DFT results

Sr3Zn2P4 (C2/m) | GAM | atomic volume: 23.4 Å3/atom
Ba2MgV2O8 (R-3m) | r2SCAN | atomic volume: 14.6 Å3/atom
AlBN2 (P-4m2) | PET-OMAD-S (machine-learned potential) | atomic volume: 8.0 Å3/atom
In4CN2O (I-42m) | BEEF-vdW | atomic volume: 16.8 Å3/atom
Ca2Pd3 (Immm) | PET-OMat-S (machine-learned potential) | atomic volume: 21.6 Å3/atom
CaIrSn (P4/nmm), pressurized to 3 GPa | PBEsol | atomic volume: 21.7 Å3/atom
CdAl4Sb4Te (R3m) | LDA | atomic volume: 29.3 Å3/atom
V2Re (P-3m1) | PET-MAD-S 1.6 (machine-learned potential) | atomic volume: 13.7 Å3/atom